When Heusler SnFe₂Ti (+3.38% shear deformation between [001] and [110]) is calculated with DFT (LDA), the calculated band gap is 0.0 eV.

When W₂AlCuO₈ [P2] is calculated with MACE-MPA-0 (machine-learned potential), the shear modulus (Hill average) is 52.51 GPa, the Young's modulus (Hill average) is 141.6 GPa, the Poisson's ratio (Hill average) is 0.348, the longitudinal speed of sound in a polycrystal is 5.539 km/s, the transverse speed of sound in a polycrystal is 2.675 km/s and the elastic Debye temperature is 401.8 K.

When CoP2O4 [P42/mbc] is calculated with DFT (r2SCAN), the net magnetic moment is 0.0 μB/atom.

When V3MnFeGe3 [P-31m] is calculated with DFT-PBE, the formation energy is -0.2 eV/atom.

We ran DFT (LDA) on Cu2CdPbO4 [P4mm] (remark: doubtful: it includes the strain energy of another functional's geometry) and found that its formation energy is -0.7 eV/atom.

We ran DFT (LDA) on NbTaTiC₃ [P-3m1] and found that its density of states within about 0.4 eV of the Fermi level is 0.315 states/eV per atom.

When tetragonal strontium hafnate (+4.5% (001) biaxial strain, out-of-plane dimension fixed) is calculated with DFT-PBE (remark: doubtful), the energy relative to the unstrained cell is 52.97 meV/atom.

When 6H-SiC [P63mc] (+0.8% biaxial strain in the (0001) plane) is calculated with GFN1-xTB (tight binding), the hole mass (harmonic mean over directions) is 0.886 m_e, the energy relative to the unstrained cell is 2.192 meV/atom and the mean in-plane stress, positive in tension is 3.838 GPa. In experiments on SiC (6H, P63mc), the hole mass is 1 m_e (p-type, Hall measurements).